First-principles data

[PBE+D3(BJ)] InGa3Se4 (P3m1): orientationally averaged effective hole mass (harmonic average) = 0.171 m0
[LDA] WMoSe3Te (P3m1), -2.25% uniaxial strain along [11-20], other dimensions held: orientationally averaged effective hole mass (harmonic average) = 1.285 m0
[LDA] SrCa3Zn2N4 (Amm2), +0.75% biaxial strain in the (001) plane: orientationally averaged effective hole mass (harmonic average) = 0.757 m0
[rev-vdW-DF2] Ge4SSe3 (Pm): orientationally averaged effective hole mass (harmonic average) = 0.491 m0
[PBE+D3(BJ)] SnZnO2 (P4mm) (remark: doubtful): orientationally averaged effective hole mass (harmonic average) = 1.005 m0
[PBE] ZrSiC2 (P3m1) (remark: doubtful): orientationally averaged effective hole mass (harmonic average) = 1.184 m0
[RPBE] BaCaTi2O6 (P4/mmm), +1.8% [110]/[001] shear strain (remark: doubtful): orientationally averaged effective hole mass (harmonic average) = 1.216 m0
[r2SCAN+rVV10] MgO (Fm-3m): orientationally averaged effective hole mass (harmonic average) = 0.890 m0